{"formula": "Zr2Ti2Si3GeTe4", "sg": "Cc", "xc": "PET-MAD-S 1.6 (machine-learned potential)", "remark": "doubtful: it relaxed to a cell whose proportions differ from the given one's by over 8%", "K0 [GPa]": 39}
{"formula": "CaSrSTe", "sg": "R3m", "xc": "DFT-PBEsol", "K0 [GPa]": 46}
{"formula": "Cr3NiN", "sg": "P-4m2", "xc": "DFT-PBEsol", "K0 [GPa]": 284}
{"formula": "MgHfN2", "sg": "P3m1", "xc": "PET-OMAD-S+D3(BJ) (machine-learned potential)", "K0 [GPa]": 185}
{"formula": "V3Ta5", "sg": "P4/mmm", "xc": "PET-OMat-S (machine-learned potential)", "K0 [GPa]": 176}
{"formula": "MnMoRh2", "sg": "P4/mmm", "xc": "DFT-PBEsol", "remark": "not the ground state", "K0 [GPa]": 211}
{"formula": "NaBSe2", "sg": "I-42d", "xc": "DFT-PBEsol", "K0 [GPa]": 51}
{"formula": "Ag9Au", "sg": "Pmmm", "xc": "GFN1-xTB (tight binding)", "K0 [GPa]": 110}
{"formula": "Fe3Co3Pd2", "sg": "Fmmm", "xc": "EAM (force field)", "K0 [GPa]": 162}
{"formula": "Zr4Pt4SiGe3", "sg": "Pm", "xc": "PET-OMAD-S (machine-learned potential)", "K0 [GPa]": 168}
{"formula": "Ag2CaBr4", "sg": "C2/m", "xc": "GFN1-xTB (tight binding)", "K0 [GPa]": 27}
{"formula": "ZnRhTe", "sg": "F-43m", "case": "on the lattice of MnRhTe", "xc": "SevenNet-l3i5 (machine-learned potential)", "K0 [GPa]": 104}
{"formula": "Ta8Ru3In", "sg": "P4/mmm", "xc": "DFT-PBEsol", "K0 [GPa]": 208}
{"formula": "Sc3Ga", "sg": "Pm-3m", "xc": "DFT-r2SCAN", "K0 [GPa]": 66}
{"formula": "TlLiHgTe2", "sg": "I-4m2", "xc": "DFT (LDA)", "K0 [GPa]": 34}
{"formula": "Zn4SeTe3", "sg": "Cmmm", "xc": "PET-MAD-S 1.6 (machine-learned potential)", "K0 [GPa]": 62}